crystal  symmetry  functional  remark  mixing energy relative to BaCu2Te2 and BaCu2Se2 in the Pnma structure [meV/atom]
Ba4Cu8Te3Se5  Pm  r2SCAN meta-GGA  doubtful: it includes the strain energy of another functional's geometry  19.77